Simulation summary

At the optB88-vdW level, Mn5Fe3 (space group R32) (remark: doubtful: it includes the strain energy of another functional's geometry) shows an enthalpy of mixing ΔH_mix with respect to pure Pm-3n manganese and Pm-3n iron of 254.7 meV per atom. According to LAK, Mn3Fe5 (space group R32) (remark: doubtful: it includes the strain energy of another functional's geometry) has an enthalpy of mixing ΔH_mix with respect to pure Pm-3n manganese and Pm-3n iron of -244.9 meV per atom.